First-principles data

* amorphous-phase InGaZnO4, In atom (bonded to 6 O; 2.97 Å from the defect) at interstitial H (charge -1; as H on metal; nearest metals Ga at 1.6 Å, Zn at 1.8 Å, Ga at 2.9 Å, In at 3.0 Å and Ga at 3.2 Å): DFT-r2SCAN (remark: such values missed their lab check, which had only other elements; a learned potential made the glass; usually not the lowest form at this charge) ¹¹⁵In nuclear quadrupole coupling constant (C_Q) 106 MHz, asymmetry parameter η of the electric field gradient tensor 0.10